We ran rev-vdW-DF2 on a 4-atom Re cluster on a free monolayer of MoS2, with one top S in 16 missing (lowest form found, unreacted with the surface) (remark: the same calculation in r2SCAN+rVV10 missed its lab check; each separated part has a vacancy of its own; rests on an intact structure that is metastable against reacting with the surface) and found that its energy gain per atom on clustering of isolated adatoms (positive if clustering is favorable) is 0.89 eV, its energy to remove one atom from the cluster as an isolated adatom is 2.56 eV and its dissociation energy into adsorbed 2-atom and 2-atom clusters is 2.68 eV.
When a 4-atom In cluster on the bare, p(2×2)-reconstructed Si(100) surface with buckled dimers (lowest-lying isomer found, unreacted with the support) is calculated with rev-vdW-DF2 (remark: the same calculation in r2SCAN+rVV10 missed its lab check; the flat form isn't level), the energy gain per atom on clustering of isolated adatoms (positive if clustering is favorable) is 0.18 eV, the energy to remove one atom from the cluster as an isolated adatom is 0.05 eV, the binding energy per atom relative to free atoms (positive = bound) is 2.76 eV and the dissociation energy into adsorbed 2-atom and 2-atom clusters is 0.52 eV.
We ran rev-vdW-DF2 on a 3-atom W nanocluster on the Ge(100)-(2×1) surface whose dimer atoms are each terminated by one H (energetically lowest form found, including reactive binding to the surface) (remark: the same calculation in r2SCAN+rVV10 missed its lab check; an atom lies within the surface; may include a change of the surface itself; it reacts with the surface, and a lower structure may well be missing) and found that its energy gain per atom on clustering of isolated adatoms (positive if clustering is favorable) is 0.71 eV.
When a 5-atom Mn nanocluster on β-Si₃N₄(10-10) whose surface holds 4.5 NH₂ and 4.5 NH per nm² (lowest-lying isomer found, unreacted with the support) is calculated with r2SCAN+rVV10 (remark: this method missed its lab check), the energy gain per atom on clustering of isolated adatoms (positive if clustering is favorable) is 1.03 eV, the binding energy per atom relative to free atoms (positive = bound) is 1.69 eV and the dissociation energy into adsorbed 3-atom and 2-atom clusters is 2.45 eV.
When a 5-atom Sn cluster on H-terminated Ru(0001), H in fcc sites at full monolayer coverage (lowest-lying isomer found, unreacted with the support) is calculated with DFT-PBEsol (remark: the same calculation in r2SCAN+rVV10 missed its lab check; includes the adatoms' reaction with the surface's H), the energy gain per atom on clustering of isolated adatoms (positive if clustering is favorable) is 0.04 eV and the energy to remove one atom from the cluster as an isolated adatom is -0.16 eV.
When a 5-atom Nb cluster on TiN(111), with a full layer of NH in the places of the next N (lowest form found, unreacted with the surface) is calculated with DFT-PBEsol (remark: the same calculation in r2SCAN+rVV10 missed its lab check; a much lower form may have been missed; a larger cell may hold a lower, longer shape; rests on an intact structure that is metastable against reacting with the surface; an idealized termination; the flat form isn't level), the energy gain per atom on clustering of isolated adatoms (positive if clustering is favorable) is 0.20 eV, the energy to remove one atom from the cluster as an isolated adatom is -0.12 eV, the energy per atom relative to the bulk metal is 1.76 eV and the dissociation energy into adsorbed 3-atom and 2-atom clusters is -0.18 eV.
We ran RPBE on a 5-atom Fe cluster on Rh(111) (lowest form found, unreacted with the surface) (remark: the same calculation in r2SCAN+rVV10 missed its lab check; its magnetic state differs between methods) and found that its energy gain per atom on clustering of isolated adatoms (positive if clustering is favorable) is 0.25 eV, its energy to remove one atom from the cluster as an isolated adatom is 0.41 eV, its energy per atom relative to the bulk metal is 0.45 eV, its binding energy per atom relative to free atoms (positive = bound) is 3.82 eV and its dissociation energy into adsorbed 3-atom and 2-atom clusters is 0.61 eV.
We ran DFT-PBEsol on Fe3 supported on 4H-SiC(0001) with one H bonded to every surface Si atom (energetically lowest form found, including reactive binding to the surface) (remark: the same calculation in r2SCAN+rVV10 missed its lab check; it reacts with the surface, and a lower structure may well be missing) and found that its energy gain per atom on clustering of isolated adatoms (positive if clustering is favorable) is 0.63 eV, its energy per atom relative to the bulk metal is 2.03 eV and its binding energy per atom relative to free atoms (positive = bound) is 3.63 eV.